DFT results

| Formula | Space group | Case | Functional | Remark | Result |
|---|---|---|---|---|---|
| gaseous SiHFCl2 | - | name: dichlorofluorosilane | ωB97M-V//ωB97X-D3(BJ) | not checked against measurements | VDE (anion) 2.54 eV |
| gas-phase dissociation AlMe2Cl → AlMe2 + Cl | - | - | r²SCAN-D4//ωB97X-D3(BJ) | not checked against measurements | bond dissociation energy at 0 K 5.20 eV |
| MgO | Fm-3m | Hf on Mg's site | DD-RSH-CAM | - | no-phonon line energy for hole trapping by the defect in charge state +1 6.92 eV; lattice relaxation energy for hole capture by the +1 charge state 1.30 eV; ⟨ħω⟩ (h⁺ capture, initial q = +1) 82 meV; lower bound on the Huang–Rhys factor S for hole capture in charge state +1 15.8; classical activation energy for non-radiative capture of a hole by the defect with charge +1 6.10 eV; peak emission energy Eem for hole capture at charge +1 (if radiative) 5.62 eV |
| C | Fd-3m | Feᵢ, neutral, 2 unpaired electrons | PBEsol (partly with r²SCAN force constants) + T-matrix and Boltzmann transport | the same calculation in r2SCAN missed its lab check; leaves out scattering by the defect's spin or reorientation; rough, as it's largely extrapolated to long waves; from a small supercell, whose images affect the defect strongly | lattice thermal conductivity κL (300 K, 1e21 defects/cm³) 126 W/m·K |
| Pt_3 cluster adsorbed on Ru(0001) | - | lowest form found, unreacted with the surface | PBEsol | the same calculation in r2SCAN+rVV10 missed its lab check | average adatom–adatom binding energy per atom of the cluster, isolated-adatom reference (positive = attractive) 0.31 eV; reaction energy for cluster(N) → cluster(N−1) + isolated adatom, all adsorbed 0.64 eV; excess energy per atom relative to the bulk metal 0.27 eV |
| O DB with two Al back bonds near the amorphous Al₂O₃/monolayer MoS₂ interface | - | 2.0 Å into the amorphous Al2O3 from interface 2 | HISS | one site in one model; shallow levels aren't counted; the defect moves or rebonds away from this site | stable charge state with the Fermi level at the VBM of monolayer MoS₂ 1 e; net charge of the most stable defect state when the Fermi level is aligned with the CBM of the MoS₂ monolayer -1 e |
| clean (100) surface of TiN | - | Hf atom (bonded to 3 N and 5 C, and to N of the surface) of intact adsorbed HfCp(NMe2)3, coverage 0.86 per nm² | PBEsol ΔSCF on r²SCAN+rVV10 geometries | its lab check passed, but had no case like this; its calibration, in a metal, may not carry over; less sure for a transition metal in a compound | Hf 4f7/2 core-electron binding energy (CEBE) from EF on a scale anchored to one measured line 16.19 eV |
| non-crystalline HfO₂ with 6.7 surface OH groups per square nanometer | - | reaction O-H* + Hf(MeCp)2Me2 → O-Hf(MeCp)Me2* + MeCpH (Hf(MeCp)2Me2 = dimethylbis(methylcyclopentadienyl)hafnium) at a full inhibitor layer of bis(dimethylamino)dimethylsilane (bound by SiMe2(NMe2)2 + H* → SiC4H12N* + C2H7N; 1.7 per nm²), 1.19 nm² cell, gas at 10 Pa | transition-state theory on ωB97M-V//r²SCAN+rVV10 | not checked against measurements; a higher saddle may lie on the way; a surface atom is drawn up, over an unknown barrier; an unconfirmed saddle; crowded by its periodic images; one patch of a glass that a learned potential made; with estimated vibrations | log10 of the net rate per site in s⁻¹ at 150 °C, ignoring competing reactions -33.5; log10 of the net rate per site in s⁻¹ at 250 °C, ignoring competing reactions -27.6; log10 of the net rate per site in s⁻¹ at 350 °C, ignoring competing reactions -23.6 |